Task: estimate the r2SCAN+rVV10 result for monoclinic AmSe2Cl2 (No. 12).
Answer: electronic density of states N(EF) with SO coupling 0.60 per eV per atom

Task: estimate the r2SCAN meta-GGA result for monoclinic La4Pd3Au5 (No. 6).
Answer: electronic density of states N(EF) with SO coupling 0.48 per eV per atom

Q: What does r2SCAN meta-GGA give for Sc2CoPt3Si4 (P-4m2)?
A: The electronic density of states N(EF) with SO coupling is 0.45 per eV per atom and the atomisation energy per atom including spin-orbit effects is 5.62 eV per atom.

Task: estimate the r2SCAN meta-GGA result for Hf3Ti4 (P63/m).
Answer: electronic density of states N(EF) with SO coupling 0.88 per eV per atom and atomisation energy per atom including spin-orbit effects 5.20 eV per atom

Q: What does r2SCAN meta-GGA give for tetragonal RhPtAl2 (No. 123)?
A: The electronic density of states N(EF) with SO coupling is 0.40 per eV per atom and the atomisation energy per atom including spin-orbit effects is 5.44 eV per atom.

Q: What does r2SCAN meta-GGA give for tetragonal Zr2MnCoIr2Al2 (No. 115)?
A: The electronic density of states N(EF) with SO coupling is 0.27 per eV per atom and the atomisation energy per atom including spin-orbit effects is 5.63 eV per atom.

Task: estimate the r2SCAN+rVV10 result for NaCl-type NdBi.
Answer: electronic density of states N(EF) with SO coupling 0.17 per eV per atom

Q: What does r2SCAN+rVV10 give for trigonal RbKHgZnAs2 (No. 156)?
A: The electronic density of states N(EF) with SO coupling is 0.013 per eV per atom.

Task: estimate the r2SCAN meta-GGA result for orthorhombic Np3(SH)S5 (No. 36).
Answer: electronic density of states N(EF) with SO coupling 0.44 per eV per atom

Task: estimate the r2SCAN meta-GGA result for tetragonal Ti5NbSn2 (No. 115).
Answer: electronic density of states N(EF) with SO coupling 0.91 per eV per atom

Q: What does r2SCAN meta-GGA give for tetragonal PtIn4 (No. 123)?
A: The electronic density of states N(EF) with SO coupling is 0.43 per eV per atom.

Q: What does r2SCAN meta-GGA give for hexagonal ScHfB4 (No. 191)?
A: The electronic density of states N(EF) with SO coupling is 0.21 per eV per atom and the atomisation energy per atom including spin-orbit effects is 6.80 eV per atom.